formula, symmetry, system, functional, remark, result
LiCaAs, Pnma, "(001) surface plane, d_slab = 11.8 Å", hybrid DFT (HSE06), -, surface energy 0.85 J/m²
Hf3VS8, P2/m, "neutral Hf vacancy (site 3 of 3), 24-atom cell", DFT (r2SCAN), -, density of states within about 0.4 eV of the Fermi level 0.249 states/eV per atom; spin polarisation near the Fermi level -54.56 %; net spin moment of the cell 1.967 μB; largest spin moment on one atom 0.660 μB
FeCo2Al3, P4/mmm, "(110) surface plane, d_slab = 6.0 Å", hybrid DFT (HSE06), -, density of states within about 0.2 eV of the Fermi level 0.244 states/eV per atom; spin polarisation near the Fermi level 22.44 %; largest spin moment on one atom 2.830 μB
KInS, Cmcm, "(001) surface plane, d_slab = 6.0 Å", DFT (r2SCAN), -, electron affinity 2.21 eV
Y2Cu8AlGa3, P-4m2, -, DFT (LDA), doubtful: it includes the strain energy of another functional's geometry, energy of formation -0.32 eV per atom
In4AlGaAs2Sb4, C222, -, PET-OMAD-S (machine-learned potential), -, volume 23.9 Å³ per atom
Nb5Mn, P4/mmm, "(101) surface plane, d_slab = 9.1 Å", DFT (r2SCAN), -, work function 3.55 eV
CoAg2Cu3, P-3m1, "(10-10) surface plane, d_slab = 4.6 Å", DFT-PBEsol, -, work function 4.63 eV
Y5Te, P4/mmm, "(110) surface plane, d_slab = 13.4 Å", DFT (r2SCAN), -, mean distance to the nearest neighbour 3.281 Å; distance between the film's outermost nuclei 11.50 Å; shortest distance between two atoms 3.157 Å
Ta2RuNiSi2, R3m, "(11-20) surface plane, d_slab = 8.1 Å", SCAN+rVV10, -, ionization potential 4.48 eV
In2SbSe, P4/mmm, "Sn substituting for In (next to 2 Sb and 4 Se), 1 in 16", DFT (r2SCAN), -, lattice constant a 4.235 Å; lattice constant c 5.939 Å; mean distance from the doped site to its 6 nearest neighbours 2.997 Å; change in volume per atom 0.413 %
In2GaAl5N8, Cm, "neutral N vacancy (V_N) (site 8 of 8), calculated in a cell of 32 atoms", DFT (LDA), -, calculated gap between filled and empty levels 0.000 eV
In3GaPAs3, Cm, "(010) surface plane, d_slab = 4.2 Å", hybrid DFT (HSE06), -, calculated smallest direct gap 2.429 eV
La2Ti2O7, -, "(110) film, film thickness ~12 Å, plane indexed on the ordered lattice", mBEEF, -, ionization potential 6.54 eV
RuRhAl12, Amm2, "neutral Al vacancy (V_Al) (next to 9 Al and 2 Ru), 28-atom cell, μ_i = μ_i(pure element)", MACE-MPA-0 (machine-learned potential), -, defect formation energy 1.16 eV
Hf4NbN4, I4/m, "neutral Hf antisite on the Nb site (Hf_Nb), calculated in a cell of 36 atoms", hybrid DFT (HSE06), -, density of states within about 0.4 eV of the Fermi level 0.254 states/eV per atom